Simulation summary

1. thermal ALD of CuAl2 on Al-terminated θ-CuAl2(001) from Cu(P(CH3)3)(acac), then AlH(CH3)2, doses: 10 Pa for 2 s then 100 Pa for 10 s, with 5 s purges, acac: acetylacetonate: a mean-field microkinetic model on r²SCAN+rVV10//rev-vdW-DF2 (worse than guessing on published processes) (remark: this model missed its lab check; the precursor already loosens a ligand as it lands; the model has no sink for the precursor's carbon, so any that stays limits growth; saturation is unsure, as dense layers rebuild the surface; the cycles deposit an excess of the co-reactant's metal, with solid Al2O3 favoured; the co-reactant alone keeps depositing its own metal; not yet steady) net growth per cycle (GPC) of Al at 300 °C 85000 atoms/nm², net growth per cycle (GPC) of Cu at 300 °C 0.00 atoms/nm²
2. gaseous MoCl(CO)3, name: tricarbonylchloromolybdenum: G0W0@ωB97X-D3(BJ)//ωB97X-D3(BJ) (remark: not checked against measurements) binding energy of occupied level 1 counted down from the HOMO, degenerate levels counted once 8.6 eV, binding energy of occupied level 2 counted down from the HOMO, degenerate levels counted once 8.9 eV, binding energy of occupied level 3 counted down from the HOMO, degenerate levels counted once 9.0 eV, binding energy of occupied level 4 counted down from the HOMO, degenerate levels counted once 9.2 eV, binding energy of occupied level 5 counted down from the HOMO, degenerate levels counted once 11.7 eV, binding energy of occupied level 6 counted down from the HOMO, degenerate levels counted once 11.9 eV
3. diamond cubic Si [Fd-3m], Au on Si's site next to interstitial vanadium (V, which isn't a vacancy), charge 0, spin 1, about C3v symmetry, nucleus: V with 9 Si at 2.46 to 2.75 Å and 1 Au at 2.58 Å, part of the defect and with the most spin: HSE06 atomic spin population (Voronoi partitioning) 2.335 electrons, s-orbital spin population in the atom's PAW sphere 0.017 electrons, p-orbital spin population in the atom's PAW sphere 0.019 electrons, N_d↑ − N_d↓ in the atom's PAW sphere 2.138 electrons
4. bare Ti(0001) surface, ordered monolayer of the phosphonic acid C4H11O3P (R-PO(OH)2 → RPO3H* + ½ H2, R = butyl), 3.85 molecules per nm², 2 per cell: rev-vdW-DF2 (remark: this kind of calculation missed its lab check; r2SCAN+rVV10's magnetism here may be an artefact; such changes were mostly too negative; without spin, though the layer may be magnetic) Φ_coated − Φ_uncoated -2.00 eV
5. Ti(N(CH3)2)4 + SiH(CH3)3 → TiH(N(CH3)2)3 + Si(CH3)3(N(CH3)2) (gas phase): ωB97X-D3(BJ) distance between the newly bonded Ti and H atoms in the first product 1.73 angstrom, MBO of the newly formed Ti–H bond in product 1 0.92, charge on Ti in the first product from Hirshfeld population analysis 0.43 e, r_Si–N (new bond in product 2) 1.74 angstrom, Mayer's bond order for the new silicon-nitrogen bond in the second-listed product 1.07, Hirshfeld partial charge q(Si) in the second product 0.41 e
6. BH3(ads) → BH2(ads) + H(ads) on Ru(0001) at a F precoverage of 11.8 nm⁻², 1.02 nm² cell: harmonic transition-state theory on rev-vdW-DF2 (remark: this method missed its lab check on clean surfaces' barriers; the barrier may be too high, as the path starts above the reactants' lowest state) log₁₀(k_−1/s⁻¹), reverse step, per site with θ = 1 for each reacting adsorbate, T = 300 °C 5.3
7. amorphous ternary oxide containing indium and zinc in a mole ratio of 2 to 1, O atom (bonded to 1 In and 3 Zn; to 2 In and 3 Zn without the defect; 2.81 Å from the defect) at an O vacancy (charge +2; the missing O was bonded to 1 In and 3 Zn; nearest metals Zn at 1.8 Å, Zn at 2.0 Å, In at 2.7 Å, Zn at 2.7 Å and In at 3.3 Å): r2SCAN (remark: such values missed their lab check; a learned potential made the glass) NQCC C_Q for ¹⁷O 2.29 MHz, asymmetry parameter η of the electric field gradient tensor 0.85
8. amorphous In-Ga oxide (In:Ga = 2:1), In atom (bonded to 5 O; 3.27 Å from the defect) at an O vacancy holding two H (charge 0; as two H on metals; the missing O was bonded to 1 In and 2 Ga; nearest metals Ga at 2.0 Å, Ga at 2.1 Å, In at 2.4 Å, In at 2.9 Å and Ga at 3.6 Å): r2SCAN (remark: not checked against measurements; a learned potential made the glass; with the core hole its sign may differ) initial-state contribution to the In 1s binding energy shift from the average over In atoms in the defect-free film 0.13 eV, In 1s binding energy shift without final-state effects, relative to the same atom in the absence of the defect -0.03 eV
9. one NO molecule on free-standing nanoporous graphene (one C6 ring removed, 6 pore-edge C atoms replaced by O): rev-vdW-DF2 on r²SCAN+rVV10 geometries (remark: r2SCAN+rVV10 missed its lab check on the few such cases measured) adsorption energy (in its physisorption well on the way in, negative if bound) -0.193 eV, adsorption energy (in its physisorption well on the way out, negative if bound) -0.101 eV
10. monolayer of NbOI2-type NbOClI (Cl and I on alternate bridges, with the metals paired across Cl), in a form that is antipolar, with alternate rows of cells reversed, on the polar form's lattice: PBEsol (remark: not checked against measurements) ΔE relative to the polar phase -0.1 meV per 8-atom cell
11. hydroxylated anatase TiO2(001) surface (4.7 terminal OH/nm²), surface Ti atom (bonded to 6 O; 1.5 Å below the adsorbate-free surface's top heavy atom) beside intact adsorbed SiH2Cl2, coverage 0.78 per nm²: PBEsol ΔSCF on r²SCAN+rVV10 geometries (remark: its lab check passed, but had no case like this; the real surface's full reconstruction is left out; partly dissociated, with a bond stretched by over 18%; less sure for a transition metal in a compound) Ti 2p3/2 core-level shift with respect to the substrate line -0.14 eV
12. wurtzite GaN, Fe–B defect pair (Fe_Ga–B_Ga), charge +1, spin 3, about C1 symmetry: r²SCAN on HSE06 geometries (remark: a state with opposed spins is lower; not HSE06's ground state) spin population summed over all B atoms 0.01 electrons, spin population summed over all Fe atoms 4.00 electrons, spin population summed over all Ga atoms 0.09 electrons, spin population summed over all N atoms 1.89 electrons